Computed values

When an ordered monolayer of the alkyne C14H26 (R-C≡CH → RCC* + ½ H2, R = dodecyl) on Al(111) (clean surface) (surface density 4.84 molecules per nm², 1 in each cell) is calculated with r2SCAN+rVV10 on rev-vdW-DF2 geometries (remark: this kind of calculation missed its lab check; such changes were mostly too negative; a thicker slab binds a little more weakly), the coating-induced work function change is -1.57 eV.
When an ordered monolayer of the alcohol C10H5F17O (R-OH → RO* + ½ H2, R = 1H,1H,2H,2H-perfluorodecyl) on Ru(0001) (clean surface) (surface density 2.65 molecules per nm², 1 in each cell) is calculated with optB88-vdW on rev-vdW-DF2 geometries (remark: this kind of calculation missed its lab check; such changes were mostly too negative; noisy by about 0.05 eV), the coating-induced work function change is -0.70 eV.
We ran optB88-vdW on rev-vdW-DF2 geometries on an ordered monolayer of the carboxylic acid C7HF5O2 (R-COOH → RCOO* + ½ H2, R = pentafluorophenyl) on Ni(111) (clean surface) (surface density 3.85 molecules per nm², 2 in each cell) (remark: this kind of calculation missed its lab check; such changes were mostly too negative; noisy by about 0.05 eV) and found that its coating-induced work function change is 0.14 eV.
We ran r2SCAN+rVV10 on rev-vdW-DF2 geometries on an ordered monolayer of the thiol C10H5F17S (R-SH → RS* + ½ H2, R = 1H,1H,2H,2H-perfluorodecyl) on Re(0001) (clean surface) (surface density 3.05 molecules per nm², 1 in each cell) (remark: this kind of calculation missed its lab check; such changes were mostly too negative) and found that its coating-induced work function change is -0.32 eV.
When an ordered monolayer of the phosphonic acid C6H7O3P (R-PO(OH)2 → RPO3H* + H*, R = phenyl, H* on a surface anion) on clean (101̄0) facet of AlN (surface density 3.24 molecules per nm², 1 in each cell) is calculated with r2SCAN+rVV10 on rev-vdW-DF2 geometries (remark: this kind of calculation missed its lab check; such changes were mostly too negative; protons moved, so the layer isn't quite the equation's product), the coating-induced work function change Δφ from the vacuum level shift under flat-band conditions is 0.79 eV.
We ran BEEF-vdW on rev-vdW-DF2 geometries on an ordered monolayer of the carboxylic acid C8H8O2 (R-COOH → RCOO* + ½ H2, R = benzyl) on Ag(111) (clean surface) (surface density 4.63 molecules per nm², 2 in each cell) (remark: this kind of calculation missed its lab check; such changes were mostly too negative) and found that its coating-induced work function change is 0.04 eV.
When an ordered monolayer of the aminosilane C8H21NSi (O-H* + R-SiMe2(NMe2) → O-SiMe2R* + HNMe2, R = butyl) on α-quartz SiO2(10-10) with 7.6 vicinal silanols per nm² (surface density 2.55 molecules per nm², 2 in each cell) is calculated with rev-vdW-DF2 (remark: this kind of calculation missed its lab check; such changes were mostly too negative), the coating-induced work function change Δφ from the vacuum level shift under flat-band conditions is -1.11 eV.
We ran rev-vdW-DF2 on an ordered monolayer of the carboxylic acid C13H26O2 (R-COOH → RCOO* + ½ H2, R = dodecyl) on bare TiC(100) (3.57 molecules per nm², 1 per cell) (remark: this kind of calculation missed its lab check; such changes were mostly too negative) and found that its coating-induced work function change is -0.41 eV.
We ran BEEF-vdW on rev-vdW-DF2 geometries on an ordered monolayer of the alkyne C12H5F17 (R-C≡CH → RCC* + ½ H2, R = 1H,1H,2H,2H-perfluorodecyl) on Rh(111) (clean surface) (surface density 3.22 molecules per nm², 2 in each cell) (remark: this kind of calculation missed its lab check; such changes were mostly too negative) and found that its coating-induced work function change is 0.22 eV.
When an ordered monolayer of the alcohol C18H38O (R-OH → RO* + ½ H2, R = octadecyl) on Co(0001) (clean surface) (surface density 3.81 molecules per nm², 1 in each cell) is calculated with BEEF-vdW on rev-vdW-DF2 geometries (remark: this kind of calculation missed its lab check; such changes were mostly too negative), the coating-induced work function change is -1.71 eV.
We ran rev-vdW-DF2 on an ordered monolayer of the sulfonic acid C8H18O3S (R-SO3H → RSO3* + H*, R = octyl, H* on a surface anion) on clean (110) facet of RuO₂ (surface density 2.55 molecules per nm², 1 in each cell) (remark: this kind of calculation missed its lab check; r2SCAN+rVV10's magnetism here may be an artefact; such changes were mostly too negative; without spin, though the layer may be magnetic) and found that its coating-induced work function change is -1.11 eV.
We ran r2SCAN+rVV10 on rev-vdW-DF2 geometries on an ordered monolayer of the thiol C8H18S (R-SH → RS* + ½ H2, R = octyl) on bare RuAl(110) (3.99 molecules per nm², 1 per cell) (remark: this kind of calculation missed its lab check; r2SCAN+rVV10's magnetism here may be an artefact; such changes were mostly too negative) and found that its coating-induced work function change is -1.26 eV.
When an ordered monolayer of the alkyne C20H38 (C-H* + R-C≡CH → C-CH=CHR*, R = octadecyl) on diamond(111) with complete H termination of the top C atoms, one H each (surface density 5.21 molecules per nm², 2 in each cell) is calculated with rev-vdW-DF2 (remark: this kind of calculation missed its lab check; such changes were mostly too negative), the coating-induced work function change Δφ from the vacuum level shift under flat-band conditions is -0.41 eV.
When an ordered monolayer of the thiol C12H26S (R-SH → RS* + ½ H2, R = dodecyl) on clean (100) facet of ZrN (surface density 3.82 molecules per nm², 2 in each cell) is calculated with r2SCAN+rVV10 on rev-vdW-DF2 geometries (remark: this kind of calculation missed its lab check; such changes were mostly too negative), the coating-induced work function change is 1.10 eV.
When an ordered monolayer of the phosphonic acid C18H39O3P (R-PO(OH)2 → RPO3H* + H*, R = octadecyl, H* on a surface anion) on bare (001) surface of the monoclinic polymorph of ZrO₂ (surface density 2.48 molecules per nm², 2 in each cell) is calculated with r2SCAN+rVV10 on rev-vdW-DF2 geometries (remark: this kind of calculation missed its lab check; such changes were mostly too negative; the surface may rebuild to a lower form; protons moved, so the layer isn't quite the equation's product; includes a rearrangement of the surface), the coating-induced work function change Δφ from the vacuum level shift under flat-band conditions is -1.50 eV.
We ran BEEF-vdW on rev-vdW-DF2 geometries on an ordered monolayer of the carboxylic acid C19H38O2 (R-COOH → RCOO* + H*, R = octadecyl, H* on a surface anion) on clean (101̄0) facet of GaN (surface density 2.43 molecules per nm², 2 in each cell) (remark: this kind of calculation missed its lab check; such changes were mostly too negative) and found that its coating-induced work function change Δφ from the vacuum level shift under flat-band conditions is -1.01 eV.